First-principles data

LAK on r²SCAN geometries predicts that an O atom (neighbours Ga at 1.91 Å (which has 5 O), In at 2.07 Å (5 O), In at 2.12 Å (5 O); 2.42 Å from the defect) at an O vacancy (charge +2; the missing O was bonded to 3 In and 1 Zn; nearest metals In at 2.2 Å, In at 2.3 Å, In at 2.6 Å, Zn at 2.7 Å and Ga at 3.1 Å) in amorphous InGaZnO4 (cooled at 3 K/ps) (remark: such values missed their lab check; a learned potential made the glass) has a quadrupole coupling C_Q of ¹⁷O of 6.00 MHz and a field-gradient asymmetry η of 0.16. DFT (r2SCAN) gives an O atom (bonded to 1 In and 2 Ga; 3.30 Å from the defect) at an O vacancy (charge 0; the missing O was bonded to 2 In, 1 Ga and 1 Zn; nearest metals Zn at 1.7 Å, Ga at 1.7 Å, In at 2.6 Å, In at 3.0 Å and In at 3.7 Å) in amorphous phase of In-Ga-Zn-O with 3:2:1 cation stoichiometry (remark: such values missed their lab check; a learned potential made the glass) a quadrupole coupling C_Q of ¹⁷O of -4.19 MHz and a field-gradient asymmetry η of 0.80.